{"compound": "(001)-stacked superlattice of MgO and ZnO, both in the sodium chloride structure", "system": "alternating layers 2 and 1 cation planes thick, unstressed, I4/mmm structure, pseudocubic setting with a ≤ b", "method": "PBEsol on r2SCAN+rVV10 geometries", "remark": "not checked against measurements", "a-axis Born effective charge averaged over the Mg atoms [e]": 1.98, "mean magnesium dynamical effective charge along the b axis [e]": 1.98, "mean cc component of the Born effective charge tensor of Mg [e]": 2.07, "a-axis Born effective charge averaged over the Zn atoms [e]": 2.36, "mean zinc dynamical effective charge along the b axis [e]": 2.36, "mean cc component of the Born effective charge tensor of Zn [e]": 2.17}